Formula, Case, Method, Remark, Result
"In-Ga-Zn oxide (amorphous, 3:1:2 metal atomic ratio)", "Zn atom (bonded to 6 O; 3.86 Å from the defect) at an O vacancy (charge 0; the missing O was bonded to 3 In; nearest metals In at 1.9 Å, In at 1.9 Å, In at 2.3 Å, Zn at 3.5 Å and Zn at 3.5 Å)", LAK on r2SCAN geometries, such values missed their lab check; a learned potential made the glass, ⁶⁷Zn quadrupole coupling C_Q (eQV_zz/h) 15.3 MHz
amorphous In-Ga-Zn oxide (In:Ga:Zn = 3:1:1), "Zn atom (neighbours O at 2.11, 2.14, 2.15, 2.23 and 2.26 Å; H at 1.80 Å; nearest metal Zn at 3.10 Å; 1.8 Å from the defect) at an O vacancy holding one H (charge -1; as H on metal; the missing O was bonded to 2 In, 1 Ga and 1 Zn; nearest metals Zn at 2.0 Å, Ga at 2.1 Å, In at 2.3 Å, In at 2.5 Å and In at 3.2 Å)", HSE06 on r2SCAN geometries, "such values missed their lab check; a learned potential made the glass; it may ionize in a larger cell; metals trap two of the electrons, and in HSE06 such forms are almost never as stable as charge +1", ⁶⁷Zn quadrupole coupling C_Q (eQV_zz/h) -8.0 MHz; quadrupolar asymmetry 0.64